First-principles data

At the PBEsol ΔSCF on r2SCAN+rVV10 geometries level, a surface As atom (bonded to 3 Ga, and to Al of the adsorbate; 0.2 Å below the adsorbate-free surface's top heavy atom) beside intact adsorbed AlMe2Cl on bare GaAs(110) surface (adsorbate coverage of 0.74 per nm²) (remark: its lab check passed, but had no case like this) shows an arsenic 3d5/2 core-electron binding energy shift (ΔCEBE) from the same level in the substrate of 0.16 eV.